{"compound": "LiCaGe3 (lithium calcium germanide)", "space_group": "#164", "system": "temperature: melting, phases: both", "method": "ab initio molecular dynamics (r2SCAN, at a learned potential's melting point)", "volume of the solid at the calculated melting point from ab initio molecular dynamics [A^3/atom]": 21.99}
{"compound": "intermetallic Sr2Mg10Cd2Sn7", "space_group": "#107", "system": "temperature: melting, phases: both", "method": "ab initio molecular dynamics (r2SCAN, at a learned potential's melting point)", "volume of the solid at the calculated melting point from ab initio molecular dynamics [A^3/atom]": 28.35}
{"compound": "LaNbGe3 (lanthanum niobium germanide)", "space_group": "#194", "system": "temperature: melting, phases: both", "method": "ab initio molecular dynamics (r2SCAN, at a learned potential's melting point)", "volume of the solid at the calculated melting point from ab initio molecular dynamics [A^3/atom]": 22.04}
{"compound": "DyTiGe3 (dysprosium titanium germanide)", "space_group": "#194", "system": "temperature: melting, phases: both", "method": "ab initio molecular dynamics (r2SCAN, at a learned potential's melting point)", "volume of the solid at the calculated melting point from ab initio molecular dynamics [A^3/atom]": 20.15}